First-principles data

Crystal & Space group & Method & Result \\
\hline
cubic cesium silver ruthenium chloride Cs2AgRuCl6 & Fm-3m, No. 225 & r2SCAN+rVV10 & magnitude of the Cl quadrupole coupling constant 36.3 MHz; max. NQR freq. (Cl) 18.2 MHz \\
tetragonal Pd6AuBi intermetallic & P4/mmm, No. 123 & DFT-r2SCAN & volume-normalized absorption cross section of a small nanosphere in water (400–700 nm) 15 μm²/μm³; volume-normalized absorption cross section of a small nanosphere in water (700–1350 nm) 4.0 μm²/μm³ \\
Ag2TiF6 & P42/mnm & DFT-r2SCAN & first-order pressure coefficient of the electronic gap -79.5 meV/GPa; calculated V(dE_g/dV) 4.03 eV; calculated direct band gap deformation potential ∂E_g,dir/∂ln V 4.03 eV; bulk modulus of elasticity 50.8 GPa \\
cubic strontium lutetium oxide SrLu2O4 & Fd-3m, No. 227 & r2SCAN shifted to the HSE06 gap & n(0) 1.86; high-frequency dielectric constant 3.46; real refractive index (589 nm) 1.89; Abbe number 43; direct-transition absorption onset at α = 1 × 10⁴ cm⁻¹ 5.19 eV; calculated absorption onset relative to the band gap 0.28 eV \\
monoclinic LiSbTe3O12 & P2, No. 3 & r2SCAN shifted to the HSE06 gap & n(0) 1.90; high-frequency dielectric constant 3.60; real refractive index (589 nm) 1.94; Δn (long-wavelength limit) 0.082; birefringence (λ = 589 nm) 0.083; Abbe number 33 \\
rhombohedral hafnium bismuth phosphide Hf2BiP & R3m, No. 160 & DFT-r2SCAN & electric field gradient V_zz at Bi -5.09 ×10²¹ V/m²; asymmetry parameter η of the Bi EFG tensor 0.00; magnitude of the Bi quadrupole coupling constant 52.0 MHz; max. NQR freq. (Bi) 8.66 MHz; electric field gradient V_zz at P -0.15 ×10²¹ V/m²; asymmetry parameter η of the P EFG tensor 0.00 \\
tetragonal gallium tin molybdenum oxide GaSnMoO6 & P4_2nm, No. 102 & r2SCAN+U & critical temperature for antiferromagnetic order 38 K; magnetic transition temperature from mean-field theory (MFT) 50 K; Curie–Weiss temperature -52 K; energy span of the magnon dispersion 26 meV; max. magnon speed 19 km s⁻¹; minimum spin-wave velocity 9.0 km s⁻¹ \\
Rb3Ag2RhCl9 & P-3m1 & r2SCAN+rVV10 & magnetic moment 0.00 μB per atom \\
orthorhombic Ag3Ga2Sn intermetallic & Cmcm, No. 63 & DFT-r2SCAN & imaginary part of the interband dielectric function at 0.5 eV 82; imaginary part of the interband dielectric function at 0.75 eV 48; imaginary part of the interband dielectric function at 1 eV 47; imaginary part of the interband dielectric function at 1.25 eV 46; imaginary part of the interband dielectric function at 1.5 eV 31; imaginary part of the interband dielectric function at 2 eV 19 \\
monoclinic lithium manganese plutonium sulfide Li3Mn2PuS6 & C2/m, No. 12 & DFT-r2SCAN & formation enthalpy -1.40 eV per atom \\
orthorhombic sodium lithium iron nitride Na2LiFeN2 & Ibam, No. 72 & r2SCAN+rVV10 & d_NN(Fe–N) 1.87 Å; d_NN(Li–N) 2.02 Å; d_NN(Na–N) 2.73 Å \\
monoclinic CdGeO3 & C2/c, No. 15 & r2SCAN shifted to the HSE06 gap & n(0) 1.86; high-frequency dielectric constant 3.47; real refractive index (589 nm) 1.90; Δn (long-wavelength limit) 0.036; birefringence (λ = 589 nm) 0.035; Abbe number 32 \\
rhombohedral Li3TeSe3Cl & R3m, No. 160 & r2SCAN+rVV10 & DOS-weighted average of E − E_VBM over occupied Cl 3p states -2.47 eV \\
orthorhombic Hf6NbRh5 intermetallic & Immm, No. 71 & DFT-r2SCAN & PDOS(E_F) of hafnium 5d orbitals per eV per atom of Hf 0.56; PDOS(E_F) of niobium 4d orbitals per eV per atom of Nb 0.51; PDOS(E_F) of rhodium 4d orbitals per eV per atom of Rh 0.56 \\
tetragonal TaCr3Pt12 intermetallic & P4/mmm, No. 123 & DFT-r2SCAN & PDOS(E_F) of tantalum 5d orbitals per eV per atom of Ta 0.29; PDOS(E_F) of chromium 3d orbitals per eV per atom of Cr 1.52; PDOS(E_F) of platinum 5d orbitals per eV per atom of Pt 0.92 \\
monoclinic RhSbS3 & P2_1/m, No. 11 & r2SCAN+SOC & hole-band spin splitting 0.00 meV; linear spin-splitting coefficient for holes 0.00 eV Å; spin splitting Δ_CB 0.00 meV; spin-splitting parameter α of the conduction band 0.00 eV Å \\
orthorhombic Sc2ZrPt3 intermetallic & Cmmm, No. 65 & DFT-r2SCAN & electric field gradient V_zz at Sc 0.37 ×10²¹ V/m²; asymmetry parameter η of the Sc EFG tensor 0.64; magnitude of the Sc quadrupole coupling constant 1.99 MHz; max. NQR freq. (Sc) 0.409 MHz; electric field gradient V_zz at Zr -1.13 ×10²¹ V/m²; asymmetry parameter η of the Zr EFG tensor 0.93 \\
tetragonal Ti2Cu intermetallic & I4/mmm, No. 139 & DFT-r2SCAN & average QTAIM atomic volume of Ti 13.1 Å³; average QTAIM atomic volume of Cu 18.1 Å³ \\
orthorhombic CaFe3Si2O8(OH) & Pnma, No. 62 & r2SCAN+U & electron DOS effective mass 10 m_e; conduction-band effective DOS at 300 K 8.1e+20 cm^-3; spacing of the two lowest conduction bands in the spin channel of the CBM 0.00 eV; m_h* 17 m_e; hole DOS effective mass 15 m_e; effective valence band density of states (300 K) 1.5e+21 cm^-3 \\
Sn6TeSe2S3 & C2/m & DFT-HSE06 & calculated E_gap 0.00 eV \\
orthorhombic copper manganese vanadium sulfide CuMnVS4 & Imma, No. 74 & DFT-r2SCAN & magnitude of the Mn quadrupole coupling constant 7.71 MHz; max. NQR freq. (Mn) 2.21 MHz; electric field gradient V_zz at V -4.36 ×10²¹ V/m²; asymmetry parameter η of the V EFG tensor 0.68; magnitude of the V quadrupole coupling constant 5.48 MHz; max. NQR freq. (V) 1.12 MHz \\
rhombohedral thallium strontium mercury bromide Tl2SrHgBr6 & R3, No. 146 & r2SCAN+rVV10 & V/N 34.9 Å³/atom \\
monoclinic sodium magnesium zirconium selenide Na2MgZr2Se6 & C2/m, No. 12 & r2SCAN+rVV10 & average QTAIM atomic volume of Na 9.4 Å³; average QTAIM atomic volume of Mg 6.0 Å³; average QTAIM atomic volume of Zr 13.3 Å³; average QTAIM atomic volume of Se 36.1 Å³ \\
La4Pt5Au2 & P2/m & DFT-r2SCAN & dip position in the reflection spectrum 570 nm; dip reflectance 38 % \\
tetragonal silver manganese aluminum telluride Ag2MnAlTe4 & I-4, No. 82 & r2SCAN+rVV10 & d_NN(Al–Te) 2.62 Å; d_NN(Mn–Te) 2.67 Å; d_NN(Ag–Te) 2.75 Å \\
YCuSnSe3 & P21/m & r2SCAN+rVV10 & energy separation between the two highest valence bands 0.08 eV \\
triclinic C12H10CdN6O3 & P-1, No. 2 & r2SCAN+rVV10 shifted to the HSE06 gap & index of refraction at 27° to the a-axis for a wavelength of 589 nm 1.69; refractive index at 589 nm nearly normal to the ab plane 1.85; principal refractive index at 589 nm (44° from b) 2.04 \\
LaSnTe3 & C2/m & r2SCAN+rVV10 shifted to the HSE06 gap & calculated absorption onset relative to the band gap 0.74 eV; direct-transition absorption onset at α = 10 × 10⁴ cm⁻¹ 1.83 eV; direct optical absorption coefficient α at λ = 589 nm 27 per μm; ideal solar conversion efficiency of a 0.5 micron thick PV cell without phonon-assisted absorption 6.0 % \\
orthorhombic YbNiGa4 intermetallic & Cmcm, No. 63 & DFT-r2SCAN & calculated band gap with SOC 0.00 eV \\
monoclinic ScZn11Ga intermetallic & C2/m, No. 12 & DFT-r2SCAN & density of electronic states at ε_F 0.23 per eV per atom \\
PtBi2Te & R-3m & r2SCAN+rVV10 & imaginary part of the interband dielectric function at 3 eV 8.5; imaginary part of the interband dielectric function at 5 eV 3.0 \\
Ce2PuN4 & Pbam & DFT-r2SCAN & unsigned on-site spin magnetic moment (Ce, w/ SOC) 0.18 Bohr magnetons; unsigned on-site spin magnetic moment (Pu, w/ SOC) 3.23 Bohr magnetons; net spin magnetic moment including spin–orbit interaction 3.80 μB per formula unit \\